Calculated properties

| Formula | Theory | Result |
|---|---|---|
| Ru(10-14) GB with O_i at site 1 | HSE06 (on a learned potential's structure, coarse mesh) | E<sub>seg</sub> per defect -2.34 eV |
| Σ5(210) CSL boundary in Mo decorated with S at interstice no. 1 | PET-MAD (a learned potential) | E<sub>seg</sub> per defect -2.40 eV; grain-boundary energy γ<sub>GB</sub> 0.22 J/m²; GB excess volume 0.622 Å |
| Cu Σ9(114) GB (model 2) with an interstitial S atom at position 2 | PET-MAD (a learned potential, grain ang: 16, relaxed ang: 11) | E<sub>seg</sub> per defect 0.17 eV; GB excess volume 0.724 Å |